[SevenNet-0 (machine-learned potential)] TiNbO4 (space group Cmmm): relative energy vs. the I41/a polymorph = -66.68 meV atom⁻¹